With DFT-r2SCAN, we obtain for the (001) surface plane of neodymium cobalt carbide Nd2CoC [Immm] a work function φ of 3.10 eV.
With the study of a defect (r2SCAN+rVV10, against HSE06's band edges), we obtain for an In substitutional on Ge (InGe) in orthorhombic GeS an energy of formation of the defect with the Fermi energy at the gap centre, in the growth limit that favours it of 0.70 eV.
Calculations on intermetallic DyCr4Al8 [I4/mmm] with DFT-r2SCAN yield a K_0 of 98 GPa.
With DFT-PBEsol, we obtain for B2 PdIn a crystallographic density D_x of 10.73 g/cc, a decomposition energy ΔE_d (compound minus competing phases) of 9 meV atom⁻¹ and a density of states at the Fermi level of 0.34 per eV per atom.
Calculations on interstitial Be (Be_{i}) in hafnium titanium nitride Hf12TiN7 [R-3] with DFT-r2SCAN yield an E_bind (single Be interstitial) of -0.74 eV, a relaxation volume of one Be interstitial of 9.8 Å3 and a ΔM_tot of the cell on adding one Be atom of 0.00 μB.
With DFT-r2SCAN, we obtain for the (021) intermetallic Ta3Os2 surface [Cmm2] a γ_surf of 3.20 J m-2.
With DFT-r2SCAN, we obtain for intermetallic Ti2Co7 [Fmmm] a total magnetic moment per atom of 1.05 μB/atom.
With r2SCAN+rVV10, we obtain for the (111) surface plane of hafnium gallium antimonide Hf2GaSb3 [P-4m2] a γ_surf of 1.28 J m-2.
With DFT-HSE06, we obtain for Ba5Y8Zn4O21 [I4/m] a theoretical E_g^dir of 4.97 eV.
Calculations on intermetallic YPdPb [P-62m] with DFT-r2SCAN yield a formation energy per atom of -0.81 eV per atom.
Calculations on interstitial Ne (Ne_{i}) in cobalt germanide Co7Ge [Pmm2] with DFT-r2SCAN yield a relaxation volume of one Ne interstitial of 21.5 Å3 and a ΔM_tot of the cell on adding one Ne atom of 1.49 μB.
Calculations on intermetallic Y5Ru2 [C2/c] with DFT-r2SCAN yield a modulus of rigidity of 27 GPa and an E of 71 GPa.
With DFT-r2SCAN, we obtain for a neutral Pt vacancy in Sc5Pt6Cd [Immm] (Pt-rich) a defect formation energy of 1.65 eV.
Calculations on the erbium cobalt silicide ErCoSi2 [Cmcm] with DFT-r2SCAN (remark: 4f moments left out) yield a total magnetic moment per atom of 0.00 μB/atom.
With G₀W₀@r2SCAN, we obtain for orthorhombic LiGaS2 (gap: G0W0) a theoretical G0W0 direct quasiparticle gap of 4.95 eV.
With DFT-r2SCAN, we obtain for intermetallic Sr3Au3Al2 [Cmcm] a total magnetic moment per atom of 0.00 μB/atom.
Calculations on intermetallic TiNb7Ga24 [P4/mmm] with DFT-r2SCAN yield a formation energy per atom of -0.36 eV per atom.
With r2SCAN+rVV10, we obtain for the (010) surface plane of calcium gallium oxide Ca2Ga2O5 [Ima2] a γ_surf of 1.46 J m-2.
Experiment gives Co2B (I4/mcm) a saturation moment per atom of 0.507 μB (printed per 3d atom). Calculations on Co2B [I4/mcm] with DFT-r2SCAN yield a total magnetic moment per atom of 0.89 μB/atom.
With r2SCAN+rVV10, we obtain for the (010) surface of Ag3SnTe3 [P21/c] a γ_surf of 0.34 J m-2.
Calculations on Ag2ZnSiS4 [Pc] with derived from HSE06, and from the study of doping limits (r2SCAN, against HSE06's band edges) yield a Fermi energy range ΔE_F between the two doping limits of 1.49 eV.
With HSEsol, we obtain for the strontium calcium titanium antimonide Sr8Ca15TiSb16 [Cm] a mean atomic volume of 35.0 Å^3/atom.
Calculations on BaCe2O4 [Pnma] with DFT-r2SCAN yield a K_0 of 95 GPa.
Measurements on TlBiS2 (R-3m) find a band gap of 0.4 eV. With DFT-HSE06, we obtain for the thallium bismuth sulfide TlBiS2 [P2_1/c] a theoretical E_g^dir of 1.72 eV and a crystallographic density D_x of 6.59 g/cc.